According to DD-r2SCANH, W substituting for Al in MgAl2O4 (Cmcm) (1 in 12) has a calculated gap between filled and empty levels of 4.871 eV, a net spin moment of the cell of 3 μB and a largest spin moment on one atom of 1.660 μB.

According to r²SCAN, the (100) surface of LaRuNiGa2 (P4/nmm) (6.5 Å film) (remark: doubtful) has a density of states within about 0.2 eV of the Fermi level of 0.543 states/eV per atom.

According to r2SCAN+rVV10, Co substituting for Ni (next to 4 Fe and 8 Ni) in Fe3Pt2Ni7 (P4/mmm) (1 in 28) has a density of states within about 0.4 eV of the Fermi level of 0.591 states/eV per atom, a spin polarisation near the Fermi level of -57.79 %, a net spin moment of the cell of 64.3 μB and a largest spin moment on one atom of 3.345 μB.

At the r2SCAN+rVV10 level, a Ga atom occupying a W lattice site (site 2 of 3) in W3NbSe4Te4 (#156) (site fraction 1/9) shows a density of states within about 0.4 eV of the Fermi level of 0.394 states/eV per atom.